First-principles data

We ran r²SCAN + SOC on PdPt₃Se₈ (space group R3̄m) (remark: The undoped crystal's own electrons and holes change the coefficient by 10 μV/K or more up to 10²⁰ per cm³ at 300 K, up to 10²⁰ at 600 K and up to 10²¹ at 900 K, and the second set's often at heavier doping and lower temperature too. Those values, of which some even have their sign reversed, hang on the overlap, and on giving electrons and holes the same relaxation time. r2SCAN can close a real gap. HSE06 gives these bands a gap of 0.06 eV) and found that its thermoelectric power of the undoped crystal parallel to the a axis at 300 K is -39 μV/K, its thermoelectric power of the undoped crystal parallel to the a axis at 600 K is -39 μV/K, its thermoelectric power of the undoped crystal parallel to the a axis at 900 K is -35 μV/K, its undoped thermopower at 300 K with ∇T along c is -1 μV/K, its undoped thermopower at 600 K with ∇T along c is -22 μV/K and its undoped thermopower at 900 K with ∇T along c is -35 μV/K.
When holes in trechmannite AgAsS₂ is calculated with r²SCAN + SOC, the max. power factor/τ (T = 300 K) is 25 ×10¹⁰ W/(m K² s), the max. power factor/τ (T = 600 K) is 35 ×10¹⁰ W/(m K² s) and the max. power factor/τ (T = 900 K) is 39 ×10¹⁰ W/(m K² s).
We ran r²SCAN + SOC on mobile electrons in rhombohedral perovskite BaCeO₃ (remark: The electrons are so heavy that they may hop rather than move in bands, which the calculation assumes) and found that its max. power factor/τ (T = 300 K) is 1.4 ×10¹⁰ W/(m K² s), its max. power factor/τ (T = 600 K) is 2.4 ×10¹⁰ W/(m K² s) and its max. power factor/τ (T = 900 K) is 3.7 ×10¹⁰ W/(m K² s).
When holes in LaBiF₆ (space group Amm2) is calculated with HSE06 + SOC, the Seebeck coefficient at 600 K and a carrier concentration of 1e+18 cm⁻³ is 774 μV/K, the Seebeck coefficient at 600 K and a carrier concentration of 1e+19 cm⁻³ is 575 μV/K, the Seebeck coefficient at 600 K and a carrier concentration of 1e+20 cm⁻³ is 377 μV/K and the Seebeck coefficient at 600 K and a carrier concentration of 1e+21 cm⁻³ is 180 μV/K.
When Ag₂GeO₃ (space group P2₁2₁2₁) is calculated with HSE06 + SOC, the thermoelectric power of the undoped crystal parallel to the a axis at 900 K is -556 μV/K, the intrinsic Seebeck coefficient along the b axis at 900 K is -588 μV/K and the undoped thermopower at 900 K with ∇T along c is -690 μV/K.
We ran HSE06 + SOC on holes in TlHP2O7 (space group P21/c) (remark: The holes are so heavy that they may hop rather than move in bands, which the calculation assumes) and found that its Seebeck coefficient at 300 K and a carrier concentration of 1e+18 cm⁻³ is 746 μV/K, its Seebeck coefficient at 300 K and a carrier concentration of 1e+19 cm⁻³ is 547 μV/K, its Seebeck coefficient at 300 K and a carrier concentration of 1e+20 cm⁻³ is 349 μV/K and its Seebeck coefficient at 300 K and a carrier concentration of 1e+21 cm⁻³ is 153 μV/K.
We ran r2SCAN on Ca₃Ga₂N₄ (space group C2/c) and found that its Δa/a (%) per 1% ΔV/V is 0.29, its axial strain εb (%) at a volume strain of 1% is 0.31 and its Δc/c (%) per 1% ΔV/V is 0.41.
We ran r²SCAN + SOC on RbAuBr₄ (space group P2₁/c) (remark: The undoped crystal's own electrons and holes change the coefficient by 10 μV/K or more up to 10¹⁸ per cm³ at 900 K, and the second set's often at heavier doping and lower temperature too. Those values hang on the gap, and on giving electrons and holes the same relaxation time. r2SCAN usually makes a gap too narrow. HSE06 gives these bands a gap of 2.38 eV; The holes are so heavy that they may hop rather than move in bands, which the calculation assumes) and found that its intrinsic carrier concentration ni at T = 900 K is 8.6e+16 cm^-3.
We ran r2SCAN on D8m V₅Si₃ and found that its vanadium phonon band centre is 247 cm^-1 and its silicon phonon band centre is 349 cm^-1.
We ran HSE06 + SOC on mobile electrons in CuRhO₂ (space group P6₃/mmc) and found that its Seebeck coefficient at 600 K and a carrier concentration of 1e+18 cm⁻³ is -679 μV/K, its Seebeck coefficient at 600 K and a carrier concentration of 1e+19 cm⁻³ is -481 μV/K, its Seebeck coefficient at 600 K and a carrier concentration of 1e+20 cm⁻³ is -286 μV/K and its Seebeck coefficient at 600 K and a carrier concentration of 1e+21 cm⁻³ is -120 μV/K.
We ran r2SCAN on ErNi₄B (space group P6/mmm) and found that its ħω_p,a is 3.0 eV and its plasma energy along the c axis is 4.9 eV.
When orthorhombic Ni₃(AsO₄)₂ is calculated with r²SCAN+U and HSE06, the clamped-ion dielectric permittivity ε(∞) is 3.82, the lattice contribution to the static dielectric constant is 4.17, the n is 1.95, the n_max − n_min is 0.019, the reflectance in the transparent region below the gap is 0.104 and the electronic polarizability is 15.8 Å³ per formula unit.
We ran r2SCAN on K₃B₆O₁₀Cl (space group R3m) and found that its upper limit of the energy barrier to polarisation reversal is 483 meV per atom, its upper bound on the theoretical polarization switching field is 738 MV/cm and its energy difference ΔE (non-polar reference minus polar structure) is 483 meV per atom.
We ran r²SCAN+rVV10 on C8H20Cu3N2O14P4 (space group P-1) and found that its highest lattice vibrational frequency is 3313 cm^-1, its frequency of the highest longitudinal optical (LO) mode at the Γ point is 3313 cm^-1, its average phonon wavenumber is 1027 cm^-1, its θD (from mean phonon frequency) is 1970 K, its widest gap in the phonon density of states is 1199 cm^-1 and its zero-point vibrational energy is 190.9 meV per atom.
When LuYO₃ (space group P6₃/mmc) is calculated with r2SCAN, the ν of the strongest IR band is 262 cm^-1, the integrated IR intensity (strongest peak) is 1871 km/mol, the total infrared intensity is 3946 km/mol and the highest infrared-active longitudinal optical mode frequency is 653 cm^-1.
We ran HSE06 + SOC on holes in Nb₃S₅ (space group P1) and found that its Seebeck coefficient at 300 K and a carrier concentration of 1e+18 cm⁻³ is 20 μV/K, its Seebeck coefficient at 300 K and a carrier concentration of 1e+19 cm⁻³ is 25 μV/K, its Seebeck coefficient at 300 K and a carrier concentration of 1e+20 cm⁻³ is 45 μV/K and its Seebeck coefficient at 300 K and a carrier concentration of 1e+21 cm⁻³ is 19 μV/K.
When mobile electrons in LaInO₃ (space group Imma) is calculated with HSE06 + SOC, the Seebeck coefficient at 900 K and a carrier concentration of 1e+18 cm⁻³ is -528 μV/K, the Seebeck coefficient at 900 K and a carrier concentration of 1e+19 cm⁻³ is -332 μV/K and the Seebeck coefficient at 900 K and a carrier concentration of 1e+20 cm⁻³ is -150 μV/K.
When LaAlMoO6 (space group P312) is calculated with r2SCAN, the C11 is 276 GPa, the C12 is 133 GPa, the C13 is 96.4 GPa, the C33 is 188 GPa, the C44 is 51.0 GPa and the C15 is -30.2 GPa.
We ran r2SCAN on Na5Gd4Si4O16F (space group I-4) (at 300 K) and found that its cubic anharmonic force as a percentage of the harmonic force at classical thermal displacements is 15, its percentage contribution of four-phonon processes to the scattering of heat-carrying phonons is 22 and its wave-like tunneling share of κL in percent is 38.
We ran r2SCAN on TiW₇ (space group Im3̄m) and found that its titanium phonon band centre is 289 cm^-1 and its tungsten phonon band centre is 161 cm^-1.
We ran r2SCAN on BaPt (space group P6₃/mmc) and found that its ρ(300 K) is 28.0 uOhm cm.
When NdPdGe2 (space group Cmcm) is calculated with r2SCAN, the ħω_p,a is 5.2 eV, the plasma frequency along the b axis is 3.3 eV and the plasma energy along the c axis is 5.0 eV.
When wurtzite-kesterite Ag₂ZnSiS₄ is calculated with r2SCAN, the dν/dP of the highest-wavenumber mode is 7.0 cm-1/GPa, the mode Grüneisen parameter γ of the highest optical phonon is 0.90, the minimum phonon Gruneisen parameter with a low-frequency cutoff of 50 cm-1 is 0.1 and the bulk modulus is 67 GPa.
When CuAlSeS (space group Cc) is calculated with r2SCAN (remark: signs depend on the cell's orientation), the piezoelectric tensor component e31 is -0.06 C/m², the piezoelectric tensor component e32 is 0.06 C/m², the piezoelectric tensor component e33 is 0.00 C/m² and the piezoelectric tensor component e35 is 0.00 C/m².
When SrNbO2N (space group Ima2) is calculated with r2SCAN, the ⟨ε∞⟩ is 8.19.
When AgCd₂AlS₄ (space group I4̄2m) is calculated with r2SCAN, the thermal pressure slope ∂Pth/∂T along a at 300 K is 1.1 MPa/K, the ∂Pb/∂T at constant strain at 300 K is 1.1 MPa/K and the c-axis thermal pressure coefficient at 300 K is 0.86 MPa/K.
We ran r2SCAN on EuPt2 (space group Fd-3m) and found that its phonon free energy at 50 K is 18 meV per atom, its phonon free energy at 100 K is 11 meV per atom, its phonon free energy at 200 K is -17 meV per atom, its phonon free energy at 298 K is -58 meV per atom, its phonon free energy at 600 K is -226 meV per atom and its phonon free energy at 1000 K is -509 meV per atom.
We ran r²SCAN+rVV10 on SnP₂O₆F₂ (space group P3̄) (T = 300 K) and found that its median speed of heat-carrying phonons along the lowest-κ direction is 1.3 km/s and its median lifetime of phonons carrying heat along the worst-conducting direction is 19 ps.
When Rb4CdBr6 (space group R-3c) is calculated with r²SCAN+rVV10, the √⟨u²⟩ per Cartesian component for Rb at 0 K is 0.057 angstrom, the √⟨u²⟩ per Cartesian component for Cd at 0 K is 0.046 angstrom and the √⟨u²⟩ per Cartesian component for Br at 0 K is 0.054 angstrom.
When NiAu₂InO₆ (space group C2/c) is calculated with r²SCAN+U (remark: without LO-TO splitting), the highest-frequency Γ mode without LO–TO splitting is 745 cm^-1.
We ran r2SCAN on BaMgTe₂O₇ (space group Ama2) (T = 600 K) and found that its median mean free path Λ of thermal energy carriers is 12 nm, its median vg (heat carriers) is 2.6 km/s and its thermal-conductivity-weighted median phonon lifetime is 4.3 ps.
When holes in BaSnSi3O9 (space group P-6c2) is calculated with r²SCAN + SOC, the max. power factor/τ (T = 300 K) is 11 ×10¹⁰ W/(m K² s), the max. power factor/τ (T = 600 K) is 19 ×10¹⁰ W/(m K² s) and the max. power factor/τ (T = 900 K) is 22 ×10¹⁰ W/(m K² s).